Simulation summary

According to RPBE, AlInSb₂ [#160] has an energy relative to the F-43m structure of 0.13 meV/atom. At the MACE-MPA-0+D3(BJ) (machine-learned potential) level, NaLiO [I4/mmm] shows an energy relative to the F-43m structure of 39.29 meV/atom. According to PBE+U, CrVO4-type TiSiO₄ has an energy relative to the F-43m structure of 7.82 meV/atom.